According to r2SCAN meta-GGA, ruthenium at the Σ7 (321)[-111] symmetric tilt grain boundary in fcc rhodium (A = 0.81 nm² per solute) (remark: this method missed its lab check) has an E_seg at the most favorable segregation site, relative to a substitutional site in bulk Rh (negative if bound) of -0.05 eV. At the RPBE level, Co at the Rh/TaN coincidence phase boundary, (111) plane of Rh against the N-terminated (0001) plane of WC-type TaN (areal solute density 1/1.00 nm⁻², commensurate 16:13 surface cells, θ = 13.9°, ε(TaN) = 1.5%, 1.5%) (remark: not checked against measurements; an idealized interface, with no sites tried inside the TaN) shows an E_seg at the most favorable segregation site, relative to a substitutional site in bulk Rh (negative if bound) of -0.30 eV. According to r2SCAN meta-GGA, Ru at the coherent interface of Rh(111) with Ru(0001) (one solute atom per 0.75 nm², matched at 1:1 surface cells, rotated by 0°, Ru strained by -0.6% and -0.6%) (remark: not checked against measurements; an idealized interface, with no sites tried inside the Ru) has an E_seg at the most favorable segregation site, relative to a substitutional site in bulk Rh (negative if bound) of 0.01 eV. According to r2SCAN meta-GGA, Ti at the coincidence interface of Rh(111) with bcc Ta(110) (one solute atom per 0.75 nm², matched at 6:5 surface cells, rotated by 19.5°, Ta strained by -0.4% and -2.4%) (remark: not checked against measurements; an idealized interface, with no sites tried inside the Ta) has an E_seg at the most favorable segregation site, relative to a substitutional site in bulk Rh (negative if bound) of 0.05 eV.